Calculated properties

DFT (PBEsol) predicts that the (010) surface plane of rhombohedral In4GaTe3Se2 in #160 (8.4 Å slab) has a γ_surf of 0.3 J m-2.

DFT (PBEsol) gives the (010) surface plane of monoclinic Pb5SnTe6 in #12 (6.8 Å slab) a γ_surf of 0.5 J m-2.

DFT (PBEsol) gives the (11-20) surface plane of rhombohedral CoNi2Cu5 in #160 (6.2 Å slab) a γ_surf of 2.3 J m-2.

MACE-MPA-0 (machine-learned potential) gives the (100) surface of Zr4NiCu in I422 (6.5 Å film) a γ_surf of 1.7 J m-2.

r2SCAN meta-GGA predicts that the (110) surface of AgCuSn in F-43m (6.4 Å film) has a γ_surf of 0.9 J m-2.

r²SCAN+rVV10 predicts that the (11-20) surface plane of hexagonal LaNiSb in #194 (4.4 Å slab) has a γ_surf of 1.2 J m-2.

MACE-MPA-0 (machine-learned potential) gives the (100) surface plane of monoclinic BiSb3Se6 in #11 (11.4 Å slab) a γ_surf of 0.1 J m-2.

WC predicts that the (010) surface plane of monoclinic Mg6S5Se in #12 (16.6 Å slab) (remark: doubtful: it includes the strain energy of another functional's geometry) has a γ_surf of 1.1 J m-2.

r²SCAN+rVV10 gives the (110) surface plane of elemental gallium-III (14.0 Å slab) a γ_surf of 0.8 J m-2. In experiments on Ga (Cmce), the mean surface energy is 0.77 J/m² (293 K).

DFT-LDA predicts that the (110) surface plane of tetragonal Ru2CoNi2Al5 in #99 (4.2 Å slab) (remark: doubtful: it includes the strain energy of another functional's geometry) has a γ_surf of 2.6 J m-2.

PET-MAD-S 1.6+D3(BJ) (machine-learned potential) predicts that the (110) surface plane of cubic TaIrZn2 in #216 (8.7 Å slab) has a γ_surf of 2.0 J m-2.

r²SCAN+D3(BJ)-ATM predicts that the (11-20) surface plane of rhombohedral Ra2AsI in #166 (7.4 Å slab) has a γ_surf of 0.6 J m-2.

PET-MAD-S 1.6 (machine-learned potential) gives the (100) surface of TaW5 in C2/m (14.3 Å film) a γ_surf of 4.2 J m-2.

DFT (PBEsol) predicts that the (11-20) surface plane of rhombohedral Ga4BP5 in #160 (7.4 Å slab) has a γ_surf of 0.7 J m-2.

DFT (PBEsol) gives the (100) surface plane of orthorhombic Mg2Zn3S5 in #44 (7.7 Å slab) a γ_surf of 0.6 J m-2.

OFR2 predicts that the (110) surface plane of tetragonal MgZrZn2 in #123 (10.9 Å slab) (remark: doubtful: it includes the strain energy of another functional's geometry) has a γ_surf of 1.3 J m-2.